Simulation summary

crystal & space group & system & functional & remark & result \\
\hline
Zn3Pd & I4/mmm, no. 139 & neutral Zn-on-Pd antisite defect, 36-atom host supercell & r²SCAN & - & mean outward displacement of first-shell atoms from the defect site 0.018 Å; largest displacement magnitude among host-lattice atoms 0.035 Å \\
Fe & Fm-3m, no. 225 & (111) slab, 5.9 Å thick & GGA-PBEsol & doubtful & net magnetization 1.01 μB/atom \\
NbTi4CN4 & R-3m, no. 166 & N-site P (next to 6 Ti), dopant: P, 25% & rev-vdW-DF2 & - & N(E) within ~0.4 eV of EF 0.449 states/eV per atom \\
Ta4C2SbAs & P-6m2, no. 187 & As-site Ge, site fraction 1/4 & optB88-vdW & - & N(E) within ~0.4 eV of EF 0.372 states/eV per atom \\
MgTiGa2 & P4/mmm & neutral Ti vacancy, 32-atom cell, from the pure elements & SevenNet-0 (machine-learned potential) & doubtful: it relaxed to a cell whose proportions differ from the given one's by over 8% & defect formation enthalpy ΔHf 1.42 eV \\
TaCoNi2 & I-4m2 & (100) surface, 3.6 Å film & SevenNet-l3i5 (machine-learned potential) & - & surface energy 2.06 J/m² \\
RhPdZnGa & F-43m & - & r²SCAN & - & average volume per atom 13.7 Å3/atom \\
CuIrMo6 & Pm-3, no. 200 & - & HSE & - & N(E) within ~0.4 eV of EF 0.829 states/eV per atom \\
Ti2ZrO6 & C2, no. 5 & - & GGA-PBEsol & - & lattice constant a 10.33 Å; lattice constant b 5.718 Å; c lattice constant 6.393 Å \\
Zr3SnTe8 & P63mc & - & HSE & - & N(E) within ~0.4 eV of EF 0.246 states/eV per atom \\
ordered Sc0.375In0.375Ga0.25N & P2/m, no. 10 & - & LDA & - & theoretical largest energy gap near the Fermi level 1.263 eV; theoretical occupied-unoccupied gap 1.263 eV \\
ordered Hf0.5Ti0.5As0.5P0.5 & P-3m1, no. 164 & (11-20) slab, 9.0 Å thick & GGA-PBEsol & - & surface energy 1.91 J/m² \\
TiAuAl2 & P4/mmm & Zr substituting for Ti, 12.5% Zr & HISS & - & N(E) within ~0.4 eV of EF 0.330 states/eV per atom \\
NiSnBi & - & (11-20) film, about 8 Å thick (on the ordered crystal's own axes), with Sb for the outermost Sn & optPBE-vdW & - & theoretical band gap Eg 0.00 eV \\
Ta2V3Sn & P63/mmc & neutral H interstitial, 36-atom cell, from the pure elements & BEEF-vdW & doubtful: it includes the strain energy of another functional's geometry & defect formation enthalpy ΔHf -0.37 eV \\
Bi2Ba2S5 & C2/m, no. 12 & (100) slab, 11.8 Å thick & GGA-PBEsol & - & IP 3.92 eV \\
Tl2GeSe3 & P-1, no. 2 & Ge-site vanadium, site fraction 1/6 & optPBE-vdW & - & M_tot per cell 0.999 μB; largest local magnetic moment (spin contribution) 0.924 μB \\
Cu2I3 & Cc, no. 9 & Cu-site Zn (site 2 of 2), site fraction 1/12 & r2SCAN+SOC & - & N(E) within ~0.4 eV of EF 0.733 states/eV per atom \\
beta-TeI & - & Te-site Se (5-fold site), site fraction 1/12 & SevenNet-l3i5+D3(BJ) (machine-learned potential) & - & energy of substitution 0.02 eV \\
Ba2MgS2I2 & I4/mmm & (100) surface, 12.4 Å film & GGA-PBEsol & - & IP 4.42 eV \\
TiO2(B) & C2/m, no. 12 & O-site P (site 2 of 4), site fraction 1/24 & GGA-PBEsol & - & theoretical occupied-unoccupied gap 0.408 eV \\
Zn6SSe2Te3 & Pm, no. 6 & neutral Zn vacancy (site 3 of 6), 24-atom host supercell & GGA-PBEsol & - & mean outward displacement of first-shell atoms from the defect site -0.222 Å; largest displacement magnitude among host-lattice atoms 0.314 Å \\
In3Au4SbO8 & R-3m, no. 166 & - & r²SCAN & - & formation energy -1.07 eV/atom \\
Al3Cu2 & P-3m1, no. 164 & Cu-site Ta, site fraction 1/18 & r²SCAN & - & N(E) within ~0.4 eV of EF 0.259 states/eV per atom \\